{"formula": "polar orthorhombic (Pca21) Hf0.5Zr0.5O2 with Mg on 3.12% of the cation sites and compensating vacancies on 1.56% of the O sites", "case": "(001) film at -1% biaxial strain, one quasi-random Zr16Hf15MgO63 cell, uniform polarization reversal with the polar and spacer layers swapping roles", "xc": "GGA-PBEsol", "remark": "the same calculation in r2SCAN+rVV10 missed its lab check; real films switch at far lower fields", "E_c,int from the path's maximum slope, forward direction [MV/cm]": 11.2, "intrinsic coercive field from max. dE/dP along the path, backward switching [MV/cm]": 9.7}